Computed values

We ran PET-OMat-S (machine-learned potential) on MnFePdNi₅ [Amm2] and found that its bulk modulus K is 172 GPa.
We ran PW91 on ScInAl2N4 [I-4] (+2% biaxial strain in the (001) plane) and found that its calculated smallest direct gap is 2.560 eV.
We ran MACE-MPA-0 (machine-learned potential) on Ca₂AuAlO₄ [P4/mmm] and found that its volume per atom is 13 Å³/atom.
We ran SevenNet-l3i5 (machine-learned potential) on Sc₂PbSnO₆ [P4/mmm] and found that its lowest optical phonon frequency at Γ (imaginary shown as negative) is -293.2 cm-1.
We ran revPBE on a freestanding sheet of Mg₂SiSe₆S (remark: doubtful) and found that its electron affinity is 4.5 eV.
When CoWP [Pnma] (+1.8% shear strain between [001] and [100]) is calculated with GGA-PBEsol, the calculated bandgap energy is 0.0 eV.
When SnGe6C [P3m1] (+3% uniaxial strain along [0001]) is calculated with MS2, the electronic density of states near the Fermi level (within about 0.2 eV) is 0.054 states/eV per atom.
When HfSn₃O₈ [P4̄2m] (at 6 GPa) is calculated with r²SCAN, the relative volume change is -3.177 %.
We ran HSE06@PBE on HgGa₂S₄ [Ama2] and found that its calculated bandgap energy is 1.6 eV. In the lab, HgGa2S4 (I-4) shows a band gap of 2.84 eV (single crystal, photoelectric measurements).
When SVO₄F [Pnma] is calculated with r²SCAN, the largest on-site spin moment is 1.870 Bohr magnetons.
When LiFeF₄ [I4₁/amd] is calculated with r2SCANh (remark: not the ground state), the net magnetic moment μ is 0.8 μ_B/atom.
When WO₃ [Pm3̄m] (-2% uniaxial strain along [110]) is calculated with PET-OMAD-S (machine-learned potential), the lowest optical phonon frequency at Γ (imaginary shown as negative) is -204.2 cm-1.
We ran PET-OMAD-S (machine-learned potential) on ZrNb₂CN₂ [P3m1] and found that its lowest optical phonon frequency at Γ (imaginary shown as negative) is 113.8 cm-1.
When ordered Ga₀.₂₅Al₀.₇₅Sb₀.₅As₀.₅ [Amm2] is calculated with GGA-PBEsol, the volume per atom is 26 Å³/atom.
We ran GGA-PBEsol on La2ScAlO6 [P4/mmm] (at 1.5 GPa) and found that its relative volume change is -0.779 %.
When MoC [P6₃/mmc] is calculated with RPBE (remark: doubtful), the mean Fermi velocity ⟨v_F⟩ is 3.531 10⁵ m/s.
When PbSiPAs [R3m] is calculated with LDA (remark: doubtful), the electronic density of states near the Fermi level (within about 0.2 eV) is 0.295 states/eV per atom.
We ran r²SCAN on HfOsSi [P-62m] and found that its lattice parameter a is 6.601 Å, its unit-cell edge length c is 3.717 Å, its theoretical density is 14.09 g/cm^3, its mean NN distance is 2.568 Å, its shortest Si–neighbor distance in the first coordination shell is 2.471 Å and its maximum distance from Si to its first-shell neighbors is 2.748 Å.
When Ga₂AlN₃ [P3m1] (+3% biaxial strain in the (0001) plane, other dimensions held) is calculated with GGA-PBEsol, the mean NN distance is 1.947 Å, the shortest N–neighbor distance in the first coordination shell is 1.906 Å and the maximum distance from N to its first-shell neighbors is 1.984 Å.
We ran PET-OMAD-S (machine-learned potential) on ordered Zr₀.₇₅Ti₀.₂₅Si [Pm] and found that its lowest optical phonon frequency at Γ (imaginary shown as negative) is 145.8 cm-1.
When a sheet of CaH2O2 (+3% biaxial strain in its plane) is calculated with GGA-PBEsol, the lowest optical phonon frequency at Γ (imaginary shown as negative) is 235.3 cm-1.
We ran GGA-PBEsol on Hf₆O [P3̄1c] (+2% biaxial strain in the (0001) plane) and found that its electronic density of states near the Fermi level (within about 0.4 eV) is 0.615 states/eV per atom, its strain energy is 12.07 meV per atom and its half-trace of the in-plane stress tensor (compression negative) is 4.992 GPa.
When Ag₃Cu₃Sn₂ [Pmm2] (+2% biaxial strain in the (001) plane, other dimensions held) is calculated with GGA-PBEsol, the mean NN distance is 2.748 Å, the shortest Ag–neighbor distance in the first coordination shell is 2.741 Å and the maximum distance from Ag to its first-shell neighbors is 3.074 Å.
We ran r²SCAN on ordered Hf₀.₂₅Zr₀.₅Ti₀.₂₅O₂ [I4̄2m] (-3% biaxial strain in the (110) plane, other dimensions held) (remark: without LO-TO splitting) and found that its top zone-centre optical mode is 781 cm-1.
We ran GGA-PBE on fluorite MgF₂ [Fm3̄m] (-2% uniaxial strain along [110]) (remark: doubtful) and found that its hole effective mass (harmonic mean over directions) is 2.012 m₀.
We ran LDA on WAl₅ [P6₃22] (-0.8% uniaxial strain along [0001]) and found that its volume per atom is 15 Å³/atom.
When ordered HfGe₀.₇₅Sn₀.₂₅ [R3m] is calculated with SCAN (remark: doubtful: it includes the strain energy of another functional's geometry), the formation energy per atom is -0.4 eV/atom.
When SrNiPt [Imma] is calculated with GGA-PBE, the volume per atom is 19 Å³/atom.
We ran MS2 on cuprite (Cu₂O) (+2.4% biaxial strain in the (001) plane, other dimensions held) and found that its hole effective mass (harmonic mean over directions) is 0.460 m₀, its strain energy is 9.394 meV per atom and its half-trace of the in-plane stress tensor (compression negative) is 5.446 GPa. When unstrained Cu2O (Pn-3m) is measured, the hole mass is 0.7 m_e.
When InSbTe₃ [Cm] is calculated with PBE+D3(BJ), the ΔE relative to the P1̄ configuration is 2.975 meV per atom.
We ran GGA-PBE on BaSrHf2O6 [Pmm2] (+3.6% uniaxial strain along [001]) (remark: doubtful) and found that its strain energy is 11.51 meV per atom.
We ran rigid-ion Morse (force field) on ordered Sn₀.₅Ge₀.₂₅Si₀.₂₅O₂ [Imm2] (-3.6% biaxial strain in the (001) plane) and found that its volume per atom is 10 Å³/atom.